LAK on r²SCAN geometries predicts that a Ga atom (neighbours O at 1.83, 1.84, 1.92 and 1.96 Å; nearest metal Zn at 3.12 Å; 1.78 Å from the defect) at an O vacancy (charge +2; the missing O was bonded to 2 Ga and 1 Zn; nearest metals Ga at 1.8 Å, Ga at 2.0 Å, Zn at 2.3 Å, Zn at 3.0 Å and Zn at 3.7 Å) in low-density a-InGaZnO4 (ρ = 5.24 g/cm³) (remark: such values missed their lab check; a learned potential made the glass; includes a lasting rearrangement of the glass; the sign means little, as η is near 1) has a ⁷¹Ga quadrupolar coupling constant C_Q of 16.5 MHz and an EFG asymmetry parameter η of 0.99.